Simulation summary

| formula | symmetry | method | S quadrupolar coupling magnitude [MHz] | highest-frequency S NQR line [MHz] |
|---|---|---|---|---|
| GaSiAsS | P3m1, #156 | r2SCAN+rVV10 | 12.2 | 6.10 |